Within MACE-MPA-0 (machine-learned potential), Cs$_2$SrCaI$_2$Br$_4$ [No. 139] is found to have a lowest zone-centre optic mode frequency (negative when imaginary) of -32.23 1/cm. Within GGA-PBEsol, Zr$_2$VCN$_2$ [No. 8] is found to have a lowest zone-centre optic mode frequency (negative when imaginary) of 149.2 1/cm.